First-principles data

reaction HI* → H* + I* on Ru(0001) precovered with 1.9 (EtCp) per nm², slab area 1.59 × 10⁻¹⁴ cm² per cell by harmonic transition-state theory on optB88-vdW//rev-vdW-DF2 (remark: the same calculation in rev-vdW-DF2 missed its lab check on clean surfaces' barriers) → log10 of the rate constant of the forward reaction in s⁻¹ at 200 °C 11.2, log10 of the rate constant of the forward reaction in s⁻¹ at 300 °C 11.5, log10 of the rate constant of the forward reaction in s⁻¹ at 400 °C 11.7, lg(k$_{rev}$/s⁻¹) at 300 °C, site-normalised, unit coverages -7.9